Computed values

compound  case  functional  remark  lower bound on log10 of the uptake rate on chlorine-terminated silicon relative to HfO₂ at 250 °C  upper bound on log10 of the ratio of the uptake rate on Cl-terminated Si to that on HfO₂ at 250 °C
Cl-passivated Si(100)-2×1 surface (one Cl per dimer atom) relative to amorphous HfO₂ with 6.7 OH groups per nm²  initial uptake of MoO2Cl2 after the inhibitor (dimethylamino)trimethylsilane (100 Pa; a layer with a one-molecule gap in each cell wherever it stays), partial pressure of the precursor: 10 Pa  transition-state theory on r2SCAN+rVV10 (no better than guessing on published processes)  this method missed its lab check on sticking probabilities; first steps on ideal surfaces, not a film's selectivity; one patch of a glass that a learned potential made; the limits are for a further step that takes 1 s or no time; this approach missed its lab check on selectivity  -14.1  -7.6